Computed values

1. monoclinic Y4SbBi3 [P2/c], neutral Y-site vacancy (next to 4 Bi and 2 Sb), 32-atom cell: DFT-PBEsol density of states within about 0.4 eV of the Fermi level 0.343 states/eV per atom
2. tetragonal Ga2Au2Ba [P4/nmm]: DFT-HSE06 density of states within about 0.4 eV of the Fermi level 0.469 states/eV per atom
3. Ba3CaF8 [I4/mmm]: RS-DDH calculated widest gap near the Fermi level 10.79 eV, calculated gap between filled and empty levels 10.79 eV
4. Zr3S2Se4, two-dimensional crystal: DFT-r2SCAN ionization energy 6.1 eV